DFT results

compound	symmetry	case	method	remark	a-axis κ_ph within one 100 nm crystallite [W m⁻¹ K⁻¹]	b-axis κ_ph within one 100 nm crystallite [W m⁻¹ K⁻¹]	lattice thermal conductivity along the c axis within a single 100 nm grain [W m⁻¹ K⁻¹]
Sr5P4	Cmce	at 600 K	r2SCAN+rVV10	-	0.92	0.90	1.0
AgGeTeO6	C2/c, #15	for T = 600 K	r²SCAN	-	4.4	4.5	1.7
Bi2CaBa2	Cmc2_1, #36	for T = 600 K	r2SCAN+rVV10	-	0.55	0.37	0.44
KSi2N3	Cmc2_1, #36	for T = 300 K	r²SCAN	-	18	18	21
CrGeWO6	P4_2nm, #102	for T = 300 K	r2SCAN+U	-	12	12	10
Bi2Ni4Hf3Sb2	I-42m, #121	for T = 300 K	r²SCAN	-	3.9	3.9	3.7
La2CaF8	C2/m, #12	for T = 300 K	r²SCAN	-	1.5	2.1	1.7
MnNaAs	P4/nmm, #129	for T = 600 K	r²SCAN	-	2.2	2.2	0.91
La2CaS2F4	I4/mmm, #139	for T = 600 K	r²SCAN	-	1.9	1.9	1.2
LiFeO2	Pna21	at 600 K	r2SCAN+U	-	5.5	5.3	6.3
Ti3NiZnMgO9	P3, #143	for T = 300 K	r2SCAN+U	-	4.1	4.1	3.7
NbSiO4	I4_1/amd, #141	for T = 600 K	r²SCAN	-	6.5	6.5	9.9
PdNiO3	R-3, #148	for T = 600 K	r2SCAN+U	-	8.0	8.0	5.9
AgGeO(AsO4)	C2/c	at 300 K	r²SCAN	-	2.7	2.5	3.0
ZnAlON	Pmc21	at 300 K	r²SCAN	-	16	8.0	9.2
TiSnO4	Cm	at 600 K	r²SCAN	-	3.4	4.0	3.1
TaS4	C2/c, #15	for T = 600 K	r2SCAN+rVV10	-	4.7	0.48	0.56
perovskite NaSbO3	Pnma	at 600 K	r²SCAN	-	3.5	3.5	3.7
AlCo5O8	R-3m, #166	for T = 600 K	r2SCAN+U	-	13	13	12
VO2	I4/m, #87	for T = 600 K	r2SCAN+U	-	2.7	2.7	7.0
HfGeTe4	Cmc21	at 300 K	r2SCAN+rVV10	-	4.2	0.43	1.4
AgGe2As3	Cc, #9	for T = 600 K	r²SCAN	metallic, and in good metals electrons carry most of the heat; the lattice part leaves out scattering by electrons, so may be too high	1.3	1.1	1.3
Ca2Ba2As2O	I4/mmm, #139	for T = 600 K	r2SCAN+rVV10	-	1.6	1.6	0.69
LaPO4	P2_1/c, #14	for T = 300 K	r²SCAN	-	3.3	2.4	2.9